Computed values

| compound | symmetry | case | method | remark | Fermi contact term for ⁶⁹Ga [MHz] | ⁶⁹Ga anisotropic hyperfine parameter b (A∥ = a + 2b) [MHz] |
|---|---|---|---|---|---|---|
| wurtzite GaN | P6₃mc | Mn atom occupying a Ga lattice site complexed with interstitial N, charge +1, spin 2, about Cs symmetry, nucleus: Ga with 4 N at 1.93 to 1.96 Å, 3.22 Å from the atom with the most spin, mean of 2 alike | DD-PBE0 on HSE06 geometries | a state with opposed spins is lower; not HSE06's ground state; the isotropic part lacks core polarization | 16.9 | 1.18 |
| monoclinic Ga₂O₃ | - | Mg atom occupying a Ga lattice site complexed with a S atom occupying an O lattice site, charge 0, spin 1/2, on the O site with 3 Ga at a mean 1.91 Å and the Ga site with 6 O at a mean 2.00 Å, about C1 symmetry, nucleus: Ga with 3 O at 1.81 to 1.83 Å and 1 S at 2.21 Å, 2.21 Å from the atom with the most spin | PBEsol on HSE06 geometries | this charge is never the stable one; the isotropic part lacks core polarization | -40.7 | -1.38 |